Calculated properties

Compound  Method  Distance to the nearest Ni atom (at the step's foot) [Å]  Bader charge (at the step's foot) [e]  Magnitude of its Hirshfeld spin moment (at the step's foot) [μB]
Au monomer at an A step (square microfacet) on Ni(111)  RPBE  2.63  -0.33  0.02